1. AgCo₇Ta₄ [R-3m], uniaxial strain ∥ [1-100]: -1%: DFT-HSE06 magnetization M 1.35 Bohr magnetons per atom